First-principles data

Lu2TaNbO8 in C2
functional: r²SCAN
⟨dNN⟩ (Lu site, 8-fold coordination): 2.323 Å